Cu2Mg4Y (space group P4_2/mnm, no. 136) | r²SCAN | width of hyperbolic range: 0.00 eV | mean interband ε2 from 800 to 2500 nm: 44
Ga2ZnTe2S2 (space group C2, no. 5) | r2SCAN+rVV10 | calculated least direct gap with spin-orbit coupling: 1.31 eV
PtNiYLa (space group Amm2, no. 38) | r²SCAN | permittivity at 633 nm (ε1): -0.91 | permittivity at 633 nm (ε2): 18
InPbTlF6 (space group Imma, no. 74) | r²SCAN | nearest neighbours (In–F): 2.05 Å | nearest neighbours (Pb–F): 2.41 Å | nearest neighbours (Tl–F): 2.86 Å
ZrYLa2O (space group P4/mmm, no. 123) | r2SCAN+rVV10 | mean Bader charge (La): 0.67 e | mean Bader charge (Y): 1.14 e | mean Bader charge (Zr): -0.99 e | mean Bader charge (O): -1.49 e
CsAg(SeO4)2 (space group C2/m) | r²SCAN | field gradient Vzz (Cs): 9.95 ×10²¹ V/m² | field gradient's asymmetry (Cs): 0.07 | quadrupole coupling size (Cs): 0.826 MHz | highest NQR line (Cs): 0.177 MHz | field gradient Vzz (Ag): -9.73 ×10²¹ V/m² | field gradient's asymmetry (Ag): 0.10
Np2MnNa3N6 (space group C2/m, no. 12) | HSE | calculated least direct gap: 2.00 eV
AuCs2Br7 (space group I4/mmm, no. 139) | r2SCAN+rVV10 | electrons per atom (filled shells, Cs 5p): 6.0 | band centre from the valence band top (filled shells, Cs 5p): -6.98 eV | electrons per atom (filled shells, Au 5d): 9.2 | band centre from the valence band top (filled shells, Au 5d): -3.81 eV | electrons per atom (filled shells, Br 4p): 5.3 | band centre from the valence band top (filled shells, Br 4p): -1.67 eV
Ba5As2O12S2 (space group Pm, no. 6) | r²SCAN | elastic constant (C44): 29.1 GPa | elastic constant (C55): 29.1 GPa | elastic constant (C66): 28.7 GPa | elastic constant (C15): 1.7 GPa | elastic constant (C25): 0.3 GPa | elastic constant (C35): 0.8 GPa
CaSb2F12 (space group P-1) | r2SCAN+rVV10 | elastic constant (C24): 0.2 GPa | elastic constant (C25): -2.3 GPa | elastic constant (C26): 2.7 GPa | elastic constant (C34): -3.3 GPa | elastic constant (C35): 3.0 GPa | elastic constant (C36): 4.3 GPa
Ba2OSe (space group Pmn21) | r2SCAN+rVV10 shifted to the HSE06 gap | refractive index at long wavelengths: 2.13 | electronic permittivity: 4.52 | refractive index at 589 nm: 2.22 | birefringence at long wavelengths: 0.037 | birefringence at 589 nm: 0.028 | Abbe number: 14
NbOIBrCl (space group C2, no. 5) | r2SCAN+rVV10 shifted to the HSE06 gap | calculated onset above band gap: 0.10 eV | onset of direct absorption at 10 per μm: 2.67 eV | direct absorption at 589 nm: 0.00 per μm | efficiency of an ideal solar cell 0.5 μm thick by direct absorption: 17.9 %